DFT results

formula & system & functional & remark & C_Q(⁷¹Ga) [MHz] \\
\hline
amorphous InGaZnO$_4$ cooled from the melt at 3 K/ps & Ga atom (bonded to 5 O; 2.23 Å from the defect) at an O vacancy holding one H (charge -1; as H on metal; the missing O was bonded to 1 In, 1 Ga and 2 Zn; nearest metals Zn at 1.6 Å, Zn at 1.9 Å, Ga at 2.2 Å, In at 2.6 Å and Ga at 3.0 Å) & HSE06 on r2SCAN geometries & such values missed their lab check; a learned potential made the glass; metals trap two of the electrons, and in HSE06 such forms are almost never as stable as charge +1 & 21.8 \\